DFT results

crystal; symmetry; method; result
RbKMnO4; Pnma, no. 62; r2SCAN+U; "effective density of states for holes at T = 300 K 2.3e+20 cm^-3; spacing between the uppermost valence band and the next one of like spin 0.00 eV; magnitude of the VBM offset between spin channels 1.54 eV"
YBi(AsO4)2; I-4m2, no. 119; r2SCAN shifted to the HSE06 gap; "long-wavelength index of refraction 1.93; electronic contribution to the dielectric constant 3.74; n(589 nm) 1.97; double refraction at long wavelengths 0.078; 589 nm birefringence 0.077; V_d 34"
RbTlTe; Pnma, no. 62; r2SCAN+rVV10; "Tl–Te nearest-neighbor distance 3.19 Å; Rb–Te nearest-neighbor distance 3.71 Å"
V5Ge3C; P63/mcm, no. 193; r²SCAN; ΔE_f -0.5 eV atom⁻¹
NiTa2Te2O10; P-1, no. 2; r2SCAN+U; "Néel transition temperature 11 K; mean-field estimate of the ordering temperature 16 K; Curie–Weiss temperature -14 K; bandwidth of spin-wave excitations 4.5 meV; maximum magnon velocity 3.0 km s⁻¹; slowest magnon speed 0.93 km s⁻¹"
Pu2Ti2O7; C2/m; r2SCAN+U; "mean atoms-in-molecules (AIM) charge on Pu 2.18 e; mean atoms-in-molecules (AIM) charge on Ti 2.30 e; mean atoms-in-molecules (AIM) charge on O -1.28 e"
Fe(C4H4N8)(SCN)2·2H2O; P-1; r2SCAN+rVV10; "stiffness coefficient c44 51.5 GPa; stiffness coefficient c55 28.3 GPa; stiffness coefficient c66 15.0 GPa; stiffness coefficient c14 5.7 GPa; stiffness coefficient c15 -7.0 GPa; stiffness coefficient c16 7.6 GPa"
AgCd2WO6; C2/m, no. 12; r²SCAN; spacing between the uppermost valence band and the next one of like spin 0.68 eV
Co4InO8; C2/m; r2SCAN+U; "slope of E_g versus pressure -13.7 meV/GPa; theoretical dE_g/d ln V 1.83 eV; fractional change in magnetic moment per fractional change in volume 1.89; bulk modulus 134 GPa"
Ba4YbMn3O12; R-3m, no. 166; r2SCAN+U; magnetic moment 0.1 μ_B/atom
CaCuTeO5; C2/c; r²SCAN; "electron effective mass along a direction 16° from [100] 3.7 m_e; electron effective mass at 16° from the normal to the ab plane 7.7 m_e; m_e*[010] 8.2 m_e"
La7Pt16; I-42m, no. 121; r²SCAN; mean atomic volume 21 Å³/atom
Ag3AlTe4; I-42m, no. 121; r2SCAN+rVV10; barycentre of the filled part of the Te 5p band referenced to the Fermi energy -2.48 eV
Pd5InSb; P4/mmm, no. 123; r²SCAN; "Pd–Sb nearest-neighbor distance 2.64 Å; Pd–In nearest-neighbor distance 2.83 Å; nearest-neighbour Pd–Pd distance 2.83 Å"
LaCoIrP2; I-4m2, no. 119; r²SCAN; electronic density of states at the Fermi level N(E_F) 0.55 per eV per atom
AgMgGe2O6; C2/c, no. 15; r²SCAN; magnetic moment 0.0 μ_B/atom